Computed values

- rhombohedral Ca3Pd2 intermetallic (R-3), neutral Ca vacancy defect (4-fold site), 30-atom supercell, Ca-rich conditions: rev-vdW-DF2 (remark: doubtful: it includes the strain energy of another functional's geometry) formation energy 2.26 eV
- tetragonal calcium platinum nickel silicide Ca2Pt3NiSi4 (P-4m2): TASK density of states within about 0.4 eV of the Fermi level 0.410 states/eV per atom